Calculated properties

Calculations on Si substituting for Sc at the Σ11 (113)[1-10] symmetric tilt grain boundary in L12 Al3Sc (0.9 solute atoms/nm²) with r²SCAN yield a d_min(Si-Al) of 2.47 angstrom, a d_min(Si-Sc) of 2.73 angstrom, a Bader partial charge on the Si solute of -2.15 e and a GB expansion along the plane normal, referenced to the clean GB of -0.06 angstrom.

Calculations on gaseous SI2 (name: sulfur diiodide) with r2SCAN-D4//ωB97X-D3(BJ) (remark: not checked against measurements) yield an IE_v of 8.41 eV, an EA_vert of 1.48 eV, an electron affinity E(optimized neutral) − E(optimized anion) of 2.38 eV and an anion VDE of 2.94 eV.

Calculations on the gas-phase dissociation GeCl2(OiPr)⁺ → GeCl2 + OiPr⁺ (rearranged) with ωB97M-V//ωB97X-D3(BJ) (remark: not checked against measurements; the ion is at best metastable) yield a dissociation energy at 0 K of -0.57 eV.

With r2SCAN+rVV10, we obtain for HF/a-InGaZnO4 (coverage 1.7 nm⁻², clean starting surface) (surface area of 1.16 nm² per cell) (remark: a rebuilt layer, which a real surface needn't reach; from a provisional projection; one patch of a glass that a learned potential made) a mean ICOHP of the intact back bonds to Ga, In before the modification (surface O bonded to 1 H of the added atoms) of -6.50 eV and a mean ICOHP of the intact back bonds to Ga, In after the modification (surface O bonded to 1 H of the added atoms) of -5.38 eV.

With ωB97M(2)//PBE0-D3(BJ), we obtain for the gas-phase reaction InH2(SiH3) → InH + SiH4 (remark: not checked against measurements) a one-step enthalpic barrier at 298 K of 145.8 kJ/mol.

With RPBE, we obtain for an O atom in an interstitial site of the asymmetric 22° (10 -9 -1 7)/(5 -11 6 7) GB in hcp Ru (site ranked 55 of 136 by stability with a machine-learned interatomic potential (1 = most stable), 0.84 solute atoms/nm²) (remark: not checked against measurements) an E_seg relative to the most stable site in bulk Ru (negative if bound) of -1.41 eV.

With r²SCAN, we obtain for ZrO2:La,F (P21/c monoclinic) with 3.12% cation-site La and 1.56% anion-site F (zero pressure, one Zr31LaO63F SQS) (remark: not checked against measurements) a computed VBM–CBM gap (counting any defect levels) of 4.19 eV.

With HSE06 + Boltzmann transport with a constant mean free path, we obtain for YIr2Si2 (I4/mmm) (r2SCAN structure) (remark: not checked against measurements) an orbital magnetoresistance with the field perpendicular to the current (three-axis average, field × mean free path = 100 T nm) of 0.28 %, an orbital magnetoresistance with the field perpendicular to the current (three-axis average, field × mean free path = 1000 T nm) of 13 %, a three-axis-averaged longitudinal orbital magnetoresistance at Bλ = 100 T·nm of 0.16 % and a three-axis-averaged longitudinal orbital magnetoresistance at Bλ = 1000 T·nm of 10 %.

Calculations on an isolated Ag adatom at a close-packed step edge of Mo(110) with r2SCAN+rVV10 (remark: the slab's magnetism may be an artefact) yield an adsorption energy difference between the foot of the step and the terrace (step minus terrace, negative if the step is favored) of -0.467 eV.

Calculations on the reaction Rh(EtCp)(chd)* + O* → Rh(cyclo[CH2CHCHCHCHCH])(EtCp)* + OH* on Rh(211) (chd: 1,3-cyclohexadiene) with harmonic transition-state theory on r2SCAN+rVV10//rev-vdW-DF2 (remark: the same calculation in rev-vdW-DF2 missed its lab check on barriers; a bond is so stretched that an adsorbate may be little more than its pieces; the barrier may be too low, as DFT didn't follow the whole path; a much lower path may exist; the slab's lower magnetic state isn't used) yield a lg(k_rev/s⁻¹) at 300 °C, site-normalised, unit coverages of -20.4.

Calculations on adsorption structure of NF3 on bare, non-hydroxylated α-Al2O3(0001) (coverage 0.73 per nm², reacted: split into NO (with O from the surface, unbound) and 3 × F (on Al), 3 F-N bonds opened) with HSE06-D3//r2SCAN+rVV10 (remark: not checked against measurements; other products may be lower) yield a reactive adsorption energy from the gas (negative if exothermic) of -6.30 eV.

Calculations on the band of the antisymmetric Si-H stretch of SiH3 bonded to Si (2 modes per cell) at the reacting site after the step Si2H6(g) → Si2H5* + H* (at the two atoms of one dimer (bare Si and bare Si)) on otherwise H-terminated Si(001)-2×1 (in-plane cell area of 2.4 nm²) with r2SCAN+rVV10 (remark: the product may have lower forms) yield an intensity-weighted mean harmonic frequency of 2215 cm^-1, a fundamental frequency in the Morse oscillator model of 2139 cm^-1 and a harmonic frequency with H replaced by D of 1600 cm^-1.

Calculations on the 1st TS of Al-O scission in Al2O3 wet etching (etchant HCl, water solvent, cluster model AlF2(H2O)-OAl(OH)2(H2O)) (3 further explicit waters, etchant at 1 mol/L, its parts already together, a path on which the metal first binds the new group; at this point: Al-Cl forms) with B3LYP-D4/C-PCM yield a distance between the central Al and the leaving O of 1.855 angstrom, a magnitude of the imaginary vibrational frequency of 60 cm^-1, a length of the partially formed Al-Cl bond of 3.087 angstrom and a forming bond–leaving group bond angle of 67 degrees.

Calculations on the reaction Si-CH3 + H2 → Si-H + CH4 of one molecule with one Si-CH3 bond in hydrogenated amorphous silicon carbonitride (SiCN:H) with 39% H (modelled as Si36N22C28H54) (at one 1.86 Å bond picked for a low transition state, with the attacked Si bonded to 3 N and 1 C, and the leaving C to 3 H and 1 Si at angles of 109°, 112° and 113° to the bond) with r2SCAN+rVV10 (remark: this method missed its lab check on reaction energies; the glass is a bond-switching model) yield a free energy change of the reaction at 25 °C with the by-product evolved as gas and every gaseous species at 1 bar of -0.02 eV, a free energy change of the reaction at 400 °C with the by-product evolved as gas and every gaseous species at 1 bar of -0.07 eV and a free energy change of the reaction at 900 °C with the by-product evolved as gas and every gaseous species at 1 bar of -0.08 eV.

Calculations on a free-standing 0.59 nm diameter [100] nanowire of RhSi (P213) (10 atoms per repeat, as Rh5Si5) with PBEsol on rescaled r2SCAN geometries (remark: not checked against measurements; partly reconstructed from the ideal cut) yield an energy per atom relative to the bulk crystal at 0 K of 1.027 eV atom⁻¹ and a surface excess energy based on nominal area at 0 K of 1.90 J/m^2.

Calculations on the complex formed by the Al vacancy and O at the N position in wurtzite AlN (charge +1, spin 3/2, about Cs symmetry, nucleus: Al with 4 N at 1.87 to 1.88 Å, 1.88 Å from the atom with the most spin, mean of 2 alike, the higher in isotropic coupling's size of 2 such) with r2SCAN on HSE06 geometries (remark: a state with opposed spins is lower; the ground state is unsure) yield a ∫(ρ↑ − ρ↓) dV over the atom's Voronoi cell of -0.001 electrons.

With r²SCAN, we obtain for an O atom (bonded to 2 In and 1 Ga; 3.38 Å from the defect) at interstitial H (charge -1; as H on metal; nearest metals In at 1.8 Å, In at 2.6 Å, In at 3.2 Å, In at 3.4 Å and Ga at 3.4 Å) in amorphous In-Ga-Zn oxide (In:Ga:Zn = 1:2:1) (remark: not checked against measurements; a learned potential made the glass; usually not the lowest form at this charge; without the cell's charged background, about 0.2 eV higher per unit of positive charge; with the core hole its sign may differ) an O 1s binding energy shift without final-state effects, relative to the O average in the defect-free film of -0.16 eV and an initial-state ΔBE(O 1s) vs. the same atom without the defect of 0.18 eV.

Calculations on the reaction WO2Cl2* + BH2* → WO2Cl* + BH2Cl* on W(110) with optB88-vdW//rev-vdW-DF2 (remark: this method puts whole depositions too far uphill; a pose with a barely broken bond is lower) yield a reaction energy with each species adsorbed separately of 0.18 eV.

Calculations on Al at the Zr position in monoclinic ZrO2 (q = -1, without phonon-carrier scattering, orientational average) with r2SCAN + T-matrix and Boltzmann transport (remark: this method missed its lab check on dopants that give free carriers; the defect's scattering is probably a little low; the host's anharmonic force constants fit less well than usual) yield a lattice thermal conductivity at 300 K for a defect concentration of 1 × 10¹⁷ cm⁻³ of 10.8 W m⁻¹ K⁻¹, a lattice thermal conductivity (LTC) with 1 × 10^18 defects/cm^3 at T = 300 K of 10.8 W m⁻¹ K⁻¹, a lattice thermal conductivity at 300 K for a defect concentration of 1 × 10¹⁹ cm⁻³ of 10.6 W m⁻¹ K⁻¹, a κL at 300 K with 1 × 10²⁰ defects/cm³ of 9.46 W m⁻¹ K⁻¹ and a phonon thermal conductivity at 300 K and a defect density of 1 × 10²¹ cm⁻³ of 5.80 W m⁻¹ K⁻¹.

Calculations on LaAg2 (Imma) (r2SCAN structure, axes a < b < c) with GGA-PBEsol yield a product of bulk resistivity and electron mean free path for current along a, with constant mean free path of 13.3 ×10⁻¹⁶ Ω m², a product of bulk resistivity and electron mean free path for current along b, with constant mean free path of 17.7 ×10⁻¹⁶ Ω m², a c-axis ρ₀λ figure of merit in the constant-mean-free-path approximation of 14.6 ×10⁻¹⁶ Ω m² and a ρλ (constant λ, from direction-averaged σ) of 15.0 ×10⁻¹⁶ Ω m².

With ωB97M-V//ωB97X-D3(BJ), we obtain for the gas-phase reaction e + CF3SO3H → CF3⁺ + SO2(OH) + 2e (parent molecule: trifluoromethanesulfonic acid) (remark: not checked against measurements) a thermodynamic threshold (T = 0 K) of 11.85 eV.

Calculations on one Kr atom on free-standing monolayer h-BN with a six-atom hole (one ring) whose 6 rim atoms each carry one H (at the transition state for passing through) with r2SCAN+rVV10 yield a distance along the surface normal from the sheet mid-plane of 0.18 angstrom, an in-plane radial distance r from the defect center of 0.04 angstrom, a Bader effective charge of Kr of 0.02 e, a closest Kr···H contact distance between guest and sheet of 2.24 angstrom, a closest Kr···B contact distance between guest and sheet of 3.12 angstrom and a guest-induced pore widening (mean lateral shift of the nearest atoms away from the guest) of 0.20 angstrom.

Calculations on tetraisopropoxohafnium adsorbed on amorphous SiO2 with 4.1 OH per nm² (1.45 nm² cell) with transition-state theory on optB88-vdW//r2SCAN+rVV10 (remark: not checked against measurements; one patch of a glass that a learned potential made; the slab has a lower form) yield an activation energy for molecular desorption from the Arrhenius equation at 250 °C of 1.86 eV, a log10 k_des (k_des in s⁻¹) for desorption of the intact molecule at 150 °C of -0.9, a log10 k_des (k_des in s⁻¹) for desorption of the intact molecule at 250 °C of 3.3, a log10 k_des (k_des in s⁻¹) for desorption of the intact molecule at 350 °C of 6.2 and a log10 k_des (k_des in s⁻¹) for desorption of the intact molecule at 450 °C of 8.2.

With r2SCAN+rVV10, we obtain for w-Al0.67Sc0.33N:Ga with Ga at 8.33% of cation sites (zero pressure, one Al28Sc16Ga4N48 SQS) an average Born effective charge of Al perpendicular to the c axis of 2.64 e, an average cc component of the Born effective charge tensor of Al of 2.76 e, an average Born effective charge of Sc perpendicular to the c axis of 3.00 e, an average cc component of the Born effective charge tensor of Sc of 3.25 e, an average Born effective charge of Ga perpendicular to the c axis of 2.65 e and an average cc component of the Born effective charge tensor of Ga of 2.85 e.